First-principles data

Q: What does PET-MAD-S 1.6 (machine-learned potential) give for Ba2P in I4/mmm (at the lattice parameters of Ba2As) (remark: without LO-TO splitting)?
A: The maximum zone-center phonon frequency (no LO-TO splitting) is 200 cm^-1.

Q: What does r²SCAN give for TaPd5 in P2/m?
A: The lattice parameter a is 3.948 Å, the unit cell dimension b is 3.961 Å, the lattice parameter c is 6.144 Å, the theoretical density is 13.01 g cm⁻³, the mean nearest-neighbour distance is 2.720 Å and the mean Ta–neighbor distance (12 nearest neighbors) is 2.751 Å.

Q: What does HSE give for ordered In0.75Al0.25P0.25Sb0.75 in R3m?
A: The V/N is 31.1 Å3/atom.

Task: estimate the HSE result for GaMnGe in P4/nmm (under uniaxial strain of -0.8% in the [100] direction) (remark: without LO-TO splitting).
Answer: maximum zone-center phonon frequency (no LO-TO splitting) 241 cm^-1

Task: estimate the optB86b-vdW result for AgZn2AlSe2S2 in Fmm2.
Answer: V/N 22.1 Å3/atom

Task: estimate the vdW-DF2 result for ordered Hf0.5Zr0.5PtSe2Te2 in C2/m.
Answer: enthalpy of formation -0.57 eV/atom

Q: What does LDA give for RbGeH2 in C2?
A: The CBM effective mass is 0.38 m_0.

Q: What does PET-OMat-S (machine-learned potential) give for AlSrSi in P4/nmm (remark: doubtful: it relaxed to a cell whose proportions differ from the given one's by over 8%)?
A: The V/N is 23.7 Å3/atom.